First-principles data

We ran PBEsol ΔSCF on r2SCAN+rVV10 geometries on a Hf atom (in C4H12HfN2; bonded to 2 N, and to 3 O of the surface) of the adsorbed product of the step Hf(NMe2)3* → Hf(NMe2)2* + NMe2* (earlier: Hf(NMe2)4 dissociates at its bond to NMe2) on bare m-HfO₂(-111) surface (θ = 0.76 nm⁻²) (remark: its lab check passed, but had no case like this; the product may have lower forms; less sure for a transition metal in a compound) and found that its hafnium 4f7/2 core-electron binding energy shift (ΔCEBE) from the same level in the substrate is -0.70 eV. When the breaking of the Cd-S bond in a cluster model of CdS, Cd(OH)(H₂O)₂-SH, on reaction with HCl in the aqueous phase (3 more waters included explicitly, 1 mol dm⁻³ etchant with its components already associated, metal first takes up the new ligand) is calculated with ωB97M-V/SMD//B3LYP-D4 (remark: this method missed its lab check; the metal has fewer neighbors than in many solids, so may react far more easily than its film; the metal may hold too few waters; ωB97M-V's barriers on metals are below measured ones), the maximum Gibbs energy rise from the reactants or any minimum to a later transition state at 25 °C is 58.1 kJ mol⁻¹ and the log10 of the per-bond transition state theory rate in s⁻¹ at 25 °C with 1 M preformed etchant complex is 2.6. We ran PBEsol ΔSCF on r2SCAN+rVV10 geometries on a surface Mo atom (bonded to 10 Mo, and to O of the adsorbate; level with the adsorbate-free surface's top heavy atom) beside intact adsorbed 2,2,6,6-tetramethyl-3,5-heptanedione (enol) on bare Mo(110) surface (θ = 0.65 nm⁻²) (remark: its lab check passed, but had no case like this) and found that its Mo 3d5/2 binding energy (referenced to the Fermi level, calibrated to one measured line) is 227.77 eV and its molybdenum 3d5/2 core-electron binding energy shift (ΔCEBE) from the same level in the substrate is -0.12 eV. We ran RPBE//r2SCAN+rVV10 on the reaction O-InCl2* + H2O → O-InCl(OH)* + HCl (co-reactant's ligand exchange; following O-H* + InCl3 → O-InCl2* + HCl; the grafted In is bonded to one O and one OH of the surface) on hydroxylated rutile SnO2(110), with 4.7 terminal OH and 4.7 bridging OH per nm² (1.29 nm² cell) (remark: r2SCAN+rVV10 missed its lab check on barriers; other bonds change too; sensitive to the slab's thickness) and found that its Ea,overall incl. desorption (largest energy increase from any state to a later one) is 1.11 eV. We ran r2SCAN on a hafnium-for-silicon substitution in Ti₃SiC₂ in P6₃/mmc (remark: not checked against measurements) and found that its dissolution energy of Hf with elemental bulk Hf and Si as reference states is 1.61 eV. When the ligand-exchange pathway from Ti(CH₃)F₃ + Al(CH₃)₃ to Ti(CH₃)₂F₂ + Al(CH₃)₂F in the gas phase is calculated with r2SCAN-D4//ωB97X-D3(BJ) (remark: not checked against measurements), the H(products) − H(reactants) at 298 K is 11.9 kJ mol⁻¹. We ran PBEsol on rescaled r2SCAN geometries on (100) cleavage of CaO in Fm-3m (cleavage across an interplanar gap of 2.40 Å, exposing Ca and O atoms on each side) (remark: not checked against measurements) and found that its relaxed work of separation W_sep in the 1×1 surface cell (both surfaces combined) is 1.455 J m-2, its sum of the unrelaxed surface energies of the two cleavage faces (γ1 + γ2) is 1.478 J m-2 and its peak cohesive stress in unrelaxed cleavage, approximated by the stress at r2SCAN's peak-stress opening is 12.0 GPa. We ran r2SCAN on V_O near the a-SiO₂/β-Ga₂O₃(-201) interface (6.1 Å from interface 1 on the β-Ga₂O₃ side, 4-fold Ga-coordinated site) (remark: one site in one model; not converged with the cell's size; the same calculation in HSE06 missed its lab check) and found that its (+2/0) trap energy level above the β-Ga₂O₃ valence band (ET − EV) is 2.40 eV.